Formula & Space group & Functional & Remark & Magnetic moment per atom [μ_B/atom] \\
\hline
caustic potash (KOH) & Cmcm & r²SCAN & - & 0.0 \\
MgPd5Te & P4/mmm & GGA-PBEsol & - & 0.0 \\
Zn3Be8InTe12 & P1 & HSE & - & 0.0 \\
SiC & R3m & r2SCAN+rVV10 & - & 0.0 \\
In2GaAlTe4 & I-42m & r2SCAN+rVV10 & - & 0.0 \\
Bi2O5 & C2/c & HSE & - & 0.0 \\
MoSn15Ge16Si31N & P1 & r²SCAN & the magnetic order is undecided & 0.0 \\
ordered Cs0.5Na0.5Se & Pmc2_1 & r2SCAN+rVV10 & - & 0.0 \\
Nb3Se2S4 & P42/n & GGA-PBEsol & - & 0.0 \\
LiZnAsS4 & I-4 & r2SCANh & - & 0.0 \\
La6Sn2C & Fm-3m & r²SCAN & - & 0.0 \\
mullite-type Bi2Ga4O9 & - & HSE & - & 0.0 \\